Simulation summary

GGA-PBEsol run on ZrO2:Sr (6.25 cat%) in the monoclinic P21/c phase with compensating V_O on 3.12% of sites, σ = 0, single SQS configuration, Zr30Sr2O62 (remark: not checked against measurements) finished: direction-averaged optical permittivity = 5.15
r²SCAN run on cubic Au-Al compound AuAl2 (Fm-3m, #225), Cl bound to the Au vacancy, Cl adjacent to 8 Al finished: minimum Cl-Al distance = 2.65 Å, Cl–vacancy distance (vacancy on the nearest ideal Au site) = 0.30 Å
PBEsol ΔSCF on r2SCAN geometries run on 4H-SiC (P63mc, #186), N substituting for C next to a C monovacancy, 4H polytype, charge -1, on the C site with 4 Si at 1.89 Å and the C site with 4 Si at 1.88 to 1.90 Å, atom: Si with 2 C at 2.15 to 2.16 Å, 3 Si at 2.32 to 2.42 Å and 1 N at 2.67 Å, 1.1 Å from the defect (remark: such values missed their lab check; the frozen core may make Si's shifts 10 to 20% too large) finished: Si 2p core-level shift relative to the same site in the perfect crystal = -1.25 eV, Si 2p XPS chemical shift vs. the mean of all silicon sites in the defect-free crystal = -1.23 eV
HSE run on gallium arsenide GaAs, Ga monovacancy, charge -2, spin 1/2, about C3v symmetry, nucleus: As with 3 Ga at 2.45 to 2.46 Å, with the most spin (remark: sensitive to the k-mesh) finished: atomic spin population (Voronoi partitioning) = 0.526 electrons, N_s↑ − N_s↓ in the atom's PAW sphere = 0.021 electrons, spin-up minus spin-down p occupation in the atom's PAW sphere = 0.262 electrons, integrated d spin density inside the atomic PAW sphere = -0.001 electrons
LAK on r2SCAN geometries run on amorphous In-Zn-O with In:Zn = 1:1, In atom (bonded to 6 O; 3.89 Å from the defect) at interstitial H (charge -1; as a hydroxyl; nearest metals In at 2.6 Å, In at 2.6 Å, Zn at 2.7 Å, In at 2.7 Å and In at 2.9 Å) (remark: such values missed their lab check, which had only other elements; a learned potential made the glass; it may ionize in a larger cell; metals trap two of the electrons, and in HSE06 such forms are almost never as stable as charge +1) finished: ¹¹⁵In quadrupolar coupling constant C_Q = -135 MHz
PBE0-D3(BJ) on r2SCAN+rVV10 geometries run on amorphous SiO2 network, one N2 molecule, at the minimum-energy site of one simulation cell, centre 3.06 Å from the closest atom of the guest-free glass, closest contact N···O = 2.97 Å (remark: not checked against measurements; a learned potential made the glass) finished: energy of solution from the gas phase (negative if energetically favourable) = -0.23 eV
ωB97M-V//ωB97X-D3(BJ) run on gaseous FeF2⁺, cation of: iron difluoride finished: multiplicity of the electronic ground state = 6
RPBE ΔSCF on r2SCAN+rVV10 geometries run on clean Co(0001), surface Co atom (bonded to 9 Co, and to 2 Si of the adsorbate; 0.1 Å above the adsorbate-free surface's top heavy atom) beside reacted Si2H6 (split into H4Si2 (on Co) and 2 × H (on Co)), areal coverage of 1.19 per square nanometer (remark: its lab check passed, but had no case like this; its calibration, in a metal, may not carry over; other products may be lower; about the mean of a spin-split line) finished: Co 2p3/2 core-level binding energy relative to E_F (calibrated against one experimental peak) = 778.31 eV
r²SCAN run on amorphous In-Ga-Zn oxide (In:Ga:Zn = 5:1:6), O atom (bonded to 1 In and 3 Zn; to 3 Zn without the defect; 3.23 Å from the defect) at interstitial H (charge -1; as a hydroxyl; nearest metals Zn at 2.3 Å, Zn at 2.4 Å, Zn at 2.8 Å, Zn at 2.8 Å and In at 2.8 Å) (remark: such values missed their lab check; a learned potential made the glass; it may ionize in a larger cell; metals trap two of the electrons, and in HSE06 such forms are almost never as stable as charge +1; includes a lasting rearrangement of the glass) finished: NQCC C_Q for ¹⁷O = -1.97 MHz, electric field gradient asymmetry parameter = 0.25
r2SCAN+rVV10 run on polar Pca2₁ phase of HfO2 with 12.5 cat.% Bi and compensating vacancies on 3.12% of O sites, stress-free, single Hf28Bi4O62 special quasirandom structure, collective polarization reversal through the Pbcm intermediate with oxygen crossing the cation planes (remark: not checked against measurements) finished: switching barrier E_b = 176.3 meV per formula unit, reaction energy of polarization switching, E_final − E_initial, without dopant rearrangement = 32.7 meV per formula unit, P_s = ΔP/2 along the c axis = 71.8 μC cm⁻²
transition-state theory on rev-vdW-DF2//r2SCAN+rVV10 (no better than guessing on published processes) run on bare C54-TiSi2(001) versus amorphous HfO2 with 6.7 OH per nm², initial uptake of tetrakis(dimethylamido)hafnium after the inhibitor butanal (100 Pa; a layer with a one-molecule gap in each cell wherever it stays), precursor at 10 Pa (remark: this method missed its lab check on sticking probabilities; first steps on ideal surfaces, not a film's selectivity; one patch of a glass that a learned potential made; the slab has a lower form; this approach missed its lab check on selectivity; uptake on HfO2 is rough; uptake on TiSi2(001) is rough) finished: decades of uptake selectivity, TiSi2(001) over HfO2, at 150 °C = -15.6, decades of uptake selectivity, TiSi2(001) over HfO2, at 250 °C = -14.7
r²SCAN run on hydrogen interstitial in a-InGaZnO4, hydroxyl O bridging Zn at 1.94 Å, Ga at 1.96 Å and In at 2.31 Å, 1.49 Å between H and the next-closest O, defect in the +1 state (remark: a learned potential made the glass; this method's wavenumbers just missed their lab check) finished: harmonic O-H stretching frequency = 2691 cm⁻¹, length of the O–H bond = 1.016 Å, H Bader charge = 0.63 e
r2SCAN+rVV10 run on w-GaN:La with La at 8.33% of cation sites, σ = 0, single SQS configuration, Ga44La4N48 finished: mean Ga charge state from Bader partitioning, positive for electron loss = 1.65 e, mean La charge state from Bader partitioning, positive for electron loss = 1.85 e, mean N charge state from Bader partitioning, positive for electron loss = -1.66 e
r2SCAN-D4//ωB97X-D3(BJ) run on the gas-phase dissociation ZnH(NH2) → ZnH + NH2 (remark: not checked against measurements) finished: ΔE_diss(0 K) = 3.44 eV
r2SCAN-D4//ωB97X-D3(BJ) run on gaseous MoCl5(OH), name: pentachloro(hydroxo)molybdenum (remark: not checked against measurements) finished: ionisation energy (vertical) = 10.26 eV, ionization energy (adiabatic, cation rearranged) = 9.45 eV, vertical EA = 3.87 eV, EA_adiab = 4.23 eV, anion vertical detachment energy = 4.25 eV
ωB97X-D3(BJ) run on gaseous BMe3(OH2)⁻, doublet, in loosely held pieces, anion of: aquatrimethylboron (remark: the ion is at best metastable) finished: shortest B–C distance = 1.638 Å, B–O distance = 1.541 Å
r²SCAN run on amorphous In-Ga-Zn oxide (In:Ga:Zn = 1:1:4), O atom (bonded to 1 In and 3 Zn at 1.92 to 2.19 Å), defect-free, quenched sample 4 (remark: such values missed their lab check; a learned potential made the glass) finished: NQCC C_Q for ¹⁷O = -2.31 MHz, electric field gradient asymmetry parameter = 0.45
rev-vdW-DF2 run on reaction Mo((CH3)3CN)2(N(CH3)2)2* → Mo((CH3)3CN)2(CH3NCH2)(N(CH3)2)* + H* on Mo(110) precovered with 11.4 Si per nm², surface cell area 1.75 nm² (remark: the barrier may be too high, as the path starts above the reactants' lowest state) finished: C–H distance in the transition state, breaking bond = 1.47 Å, imaginary frequency of the transition state (magnitude, rigid slab) = 645 cm⁻¹, q_ads(TS), net Bader charge = -1.76 e, zero-point vibrational energy correction to the forward reaction barrier = -0.17 eV
LDA on r2SCAN+rVV10 geometries run on Ca_Al at the 180° domain wall parallel to (21-30) in hexagonal wurtzite AlN, array of kinks spaced 2.5 cells apart on an IDB*, wall moves as the kinks move, defect of charge -1, wall area 82 Å²/defect (remark: not checked against measurements; uncorrected for its images' field, which can attract the wall) finished: barrier to the wall stepping through the defect in the more favorable direction = 0.755 eV, energy barrier for the domain wall to step through the defect in the harder direction = 0.789 eV, overall migration barrier of the domain wall past the defect in the easier direction = 1.233 eV, overall DW propagation barrier across the defect site (harder direction) = 1.259 eV
PW6B95-D3(BJ)//ωB97X-D3(BJ) run on the gas-phase abstraction MoCl4 + SiH3 → MoCl3 + SiH3Cl (remark: the same calculation in ωB97M-V missed its lab check on transition metals' reaction enthalpies) finished: enthalpy change of the reaction at 298 K = -115.6 kJ/mol
r²SCAN run on Σ5 (310)[001] symmetric tilt grain boundary in fcc Ag, loading along the GB normal at 0 K, no Poisson relaxation, 40-site bicrystal cell, narrowest dimension 4.1 Å, GB separation 13 Å, cutoff 450 eV, strain from clean bicrystal length L_0, σ > 0 in tension finished: stress along the loading direction at 0% strain = 0.6 GPa, stress along the loading direction at 3% strain = 3.5 GPa, stress along the loading direction at 6% strain = 5.6 GPa, stress along the loading direction at 9% strain = 7.4 GPa, stress along the loading direction at 12% strain = 8.8 GPa, stress along the loading direction at 13.5% strain = 9.2 GPa
r²SCAN run on amorphous phase of In-Ga-Zn-O with 10:1:1 cation stoichiometry, In atom (bonded to 5 O at 2.08 to 2.16 Å), melt-quench model no. 3, without defects (remark: such values missed their lab check, which had only other elements; a learned potential made the glass) finished: ¹¹⁵In quadrupolar coupling constant C_Q = 189 MHz, electric field gradient asymmetry parameter = 0.48
ωB97M-V//ωB97X-D3(BJ) run on gaseous Zn(SH), name: (sulfanyl)zinc finished: Zn 4s contribution to the orbital from which the electron is removed in vertical ionisation = 56 %, S 3p contribution to the orbital from which the electron is removed in vertical ionisation = 31 %, portion of the vertically ionised orbital falling outside the shells occupied in the free atoms = 10 %, √⟨r²⟩ of the orbital emptied upon vertical ionization = 2.0 Å
PBE0-D3(BJ)//ωB97X-D3(BJ) run on the gas-phase dissociative electron attachment e⁻ + ZnEt(iPr) → Zn(iPr) + C2H5⁻ (remark: not checked against measurements) finished: thermochemical onset at 0 K = 2.97 eV
r2SCAN+rVV10 with HSE06 band edges run on h-BN (P63/mmc), Cl on N's site (remark: a charge may not be stable; the host's gap may be too narrow) finished: charge-state transition level (1+/0) referenced to the VBM = 2.12 eV, charge-state transition level (1+/0) under the CBM = 3.40 eV
HSE run on vacancy of Pd in free-standing monolayer PdSe2 (pentagonal) (remark: such sites, shapes and spins missed their lab check) finished: spin magnetic moment per supercell, charge state -1 = 1 μB, spin magnetic moment per supercell, charge state -2 = 0.0 μB
scalar-relativistic MP2 run on single gas-phase pair of neutral S and Ga atoms, lowest-energy electronic solution found, head-on encounter, energy as E_CM (remark: not checked against measurements) finished: apsis of the collision at 1000 eV = 0.4952 Å, apsis of the collision at 3000 eV = 0.3284 Å
rev-vdW-DF2 run on elementary step BH3* + F* → BH2* + HF* on Ru(0001) (remark: this method missed its lab check) finished: reaction barrier referenced to the separately adsorbed reactants = 1.08 eV
rev-vdW-DF2 run on Ti(OMe)4 adsorbed on bare RuAl(110), molecular adsorbate, areal density 1.00 nm⁻² (remark: the same calculation in r2SCAN+rVV10 missed its lab check; counts from the monomer, though the vapour can be largely dimers) finished: E_ads (negative for stable adsorption) = -2.42 eV
HSE06 on r2SCAN+rVV10 geometries run on rutile-phase TiO2 containing 2 Al in place of Ti and 1 vacant O site per 16 formula units, most stable candidate in the search, +2% biaxially strained (101) layer with P1 symmetry (remark: not checked against measurements; the rutile cell can't hold a distortion that may lower it; for one orientation of the dopants) finished: computed band-gap energy = 3.6 eV
r²SCAN run on polar Pca2₁ phase of HfO2 with 3.12 cat.% Cd and compensating vacancies on 1.56% of O sites, stress-free, single Hf31CdO63 special quasirandom structure, collective polarization reversal through the nonpolar tetragonal intermediate (remark: not checked against measurements) finished: switching barrier E_b = 67.2 meV per formula unit, reaction energy of polarization switching, E_final − E_initial, without dopant rearrangement = 12.0 meV per formula unit, P_s = ΔP/2 along the c axis = 48.3 μC cm⁻²
ωB97M(2)//PBE0-D3(BJ) run on the gas-phase reaction SeMe(NHMe) → SeMe + NHMe (remark: not checked against measurements) finished: BDE_298 = 227.4 kJ/mol